SrNiRuGe2 (I-4m2, tetragonal), ε_biax = -0.8% in the (100) plane / DFT-r2SCAN / density of states within about 0.2 eV of the Fermi energy: 0.330 states/eV per atom / elastic strain energy: 1.217 meV per atom / mean in-plane stress (negative in compression): -1.191 GPa
PtCu5 (P2/m, monoclinic) / DFT-r2SCAN / density of states within about 0.2 eV of the Fermi energy: 0.301 states/eV per atom / G_Hill: 61.45 GPa / VRH Young's modulus: 165.5 GPa / Hill-averaged Poisson ratio: 0.346 / longitudinal acoustic velocity (polycrystalline average): 4.747 km s⁻¹ / transverse sound velocity v_t of the polycrystalline aggregate: 2.302 km s⁻¹
Ti (titanium) (Pm-3n, cubic) / DFT-PBEsol / density of states within about 0.2 eV of the Fermi energy: 2.417 states/eV per atom / spin polarisation of the electronic states near the Fermi level: -13.58 % / maximum site-projected spin moment: 0.289 μB
In3P2Sb (I4/mmm) / vdW-DF2 / density of states within about 0.2 eV of the Fermi energy: 0.732 states/eV per atom
CoPt2Cu5 (I4/mmm, tetragonal) / DFT-PBEsol / density of states within about 0.2 eV of the Fermi energy: 0.895 states/eV per atom / maximum site-projected spin moment: 1.491 μB
TiIr2Ga (I4/mmm), -1% uniaxial strain along [001] / MS1 / density of states within about 0.2 eV of the Fermi energy: 0.238 states/eV per atom / average band velocity magnitude at E_F: 7.463 10⁵ m/s
Zr4FeIr3 (I4/mmm, tetragonal) / DFT-PBEsol / density of states within about 0.2 eV of the Fermi energy: 0.738 states/eV per atom / spin polarisation of the electronic states near the Fermi level: 18.80 % / G_Hill: 42.18 GPa / VRH Young's modulus: 117.8 GPa / C11: 261.9 GPa / C12: 143.3 GPa
Mg3LiCu2 (P4/mmm, tetragonal), using the Mg3LiAg2 cell parameters / DFT (LDA) / density of states within about 0.2 eV of the Fermi energy: 0.365 states/eV per atom
CuAl2-type dimolybdenum boride, (001) biaxial strain, ε_∥ = +1%, ε_⊥ = 0 / DFT (LDA) / density of states within about 0.2 eV of the Fermi energy: 0.743 states/eV per atom
Ga3Se4 (R-3m) / rev-vdW-DF2 / density of states within about 0.2 eV of the Fermi energy: 0.181 states/eV per atom
Y4SiGeSe2 (Cmmm, orthorhombic) / MGGAC / density of states within about 0.2 eV of the Fermi energy: 0.167 states/eV per atom
Sr2Ni6Sn (C2/m, monoclinic), [100] axis strained uniaxially by -0.5% / DFT-r2SCAN / density of states within about 0.2 eV of the Fermi energy: 0.845 states/eV per atom / elastic strain energy: 0.006 meV per atom / uniaxial stress (+ tensile, − compressive): -0.232 GPa